With LAK on r2SCAN geometries, we obtain for an O atom (bonded to 2 In, 1 Ga and 1 Zn; 2.87 Å from the defect) (the lower in coupling of 2 such) at an O vacancy holding one H (charge +1; as H on metal; the missing O was bonded to 2 In and 1 Ga; nearest metals Ga at 1.9 Å, In at 2.0 Å, In at 2.4 Å, Ga at 3.3 Å and Zn at 3.4 Å) in amorphous InGaZnO4 generated with a cooling rate of 3 K/ps (remark: such values missed their lab check; a learned potential made the glass; the sign means little, as η is near 1) a ¹⁷O quadrupolar coupling constant C_Q of -2.36 MHz.